| crystal | space group | system | experimental value | functional | remark | result |
|---|---|---|---|---|---|---|
| Si₂Y₃Zn | Pnma | - | - | HSE | - | theoretical energy band gap 0.00 eV |
| InS₄Sc₂(100) surface | Fd-3m | - | - | r²SCAN | - | surface energy σ 0.41 J/m2 |
| ZnWO4 | P2/c | - | - | a learned potential, on slabs that it relaxed and DFT didn't | - | mean surface energy γ of the equilibrium morphology (slabs relaxed by ML force field, not by DFT) 0.83 J/m2; surface area share of the dominant form in the equilibrium morphology (slabs relaxed by ML potential, not DFT) 28 %; Wulff shape flatness (MLIP-relaxed slabs, no DFT relaxation) 1.59; equilibrium crystal shape (ECS) elongation from MLFF-relaxed slabs without DFT relaxation 1.09; sphericity of the equilibrium crystal shape from slabs relaxed with a machine-learning potential rather than DFT 0.90 |
| FeHg₁₂Mg₃S₁₆ | I-43m | - | - | r²SCAN+rVV10 | - | crystal density 6.45 g/cm^3; energy relative to competing phases 61 meV per atom; E_coh 2.62 eV atom⁻¹ |
| Cd₃Cl₈Na₂ | R-3m | - | - | r²SCAN+rVV10 | - | volume per atom 25.3 Å³/atom |
| Bi₃CuLa₅ | P6₃/mcm | - | - | r²SCAN+rVV10 | - | elongation of the Wulff shape 1.03; flatness of the Wulff construction 1; fractional area of the dominant set of symmetry-equivalent faces on the Wulff polyhedron 41 %; area-weighted mean surface energy from the Wulff construction 0.92 J/m2; formation energy of a 5-nanometer particle -0.676 eV atom⁻¹; sphericity of the Wulff shape 0.96 |
| SmTe₂Tl(0001) surface | R-3m | atoms: as cut | - | r²SCAN+rVV10 | 4f levels left out | VBM depth below vacuum (semi-local functional) 2.73 eV; CBM depth below vacuum (semi-local functional) 2.04 eV |
| N₃O₂Ti₈ | C2/m | neutral N vacancy, under nitrogen-rich conditions | - | r²SCAN | - | E_f 3.90 eV |
| Bi4Sb3Te | Pm | - | - | r²SCAN+rVV10 | - | net magnetic moment μ 0.00 μB per atom |
| NiCd | Fd-3m | neutral Ni vacancy, Ni-rich | - | r²SCAN | - | E_f 0.80 eV |
| Mn₂RuV₃(116) surface | P4/mmm | - | - | r²SCAN | - | surface energy σ 2.58 J/m2 |
| HoLiO₈W₂ | C2/c | - | - | r²SCAN | - | ΔH_f -2.76 eV atom⁻¹ |
| Hg3TeS2 | Cc | - | - | HSE | - | net magnetic moment μ 0.00 μB per atom |
| Ca₂O₈Zr₃ | C2/m | neutral O vacancy, under oxygen-rich conditions | - | r²SCAN | - | E_f 7.00 eV |
| H₂Mg₄NiO₆ | P-3 | - | - | r²SCAN+U+rVV10 | - | E_exf 40.2 meV/Å^2 |
| zinc-blende AlP | F-43m | - | smallest direct gap 3.6 eV (298 K, at zone centre) | HSE | - | theoretical direct gap E_g^dir 4.21 eV |
| La2Ni2In | Pbam | - | - | r²SCAN | - | bulk modulus B 65 GPa |
| L21 AlFe₂Ti | - | - | - | r²SCAN | - | surface energy of the most stable facet and termination 1.21 J/m2 |
| Co₂MgMn₂O₈ | Imm2 | - | - | r²SCAN+U | - | volume per atom 10.2 Å³/atom |
| O₄SiZr | I4₁/amd | - | band gap 6.5 eV (body-centred tetragonal, approximate experimental value) | r²SCAN0 | - | theoretical energy band gap 7.73 eV |
| HZr₃ | P6₃22 | without spin polarization | - | r²SCAN | - | crystal density 6.36 g/cm^3; E_coh 4.97 eV atom⁻¹; total DOS at the Fermi energy 1.071 per eV per atom |
| AlCo₄Fe₃ | Im-3m | - | - | r²SCAN | - | volume per atom 11.4 Å³/atom |
| BaCu₂S₄Sn(0001) surface | P3₁21 | - | - | r²SCAN+rVV10 | - | surface energy σ 0.66 J/m2 |
| CuHo₂KSe₄ | Cmcm | - | - | r²SCAN | 4f moments left out | net magnetic moment μ 0.00 μB per atom |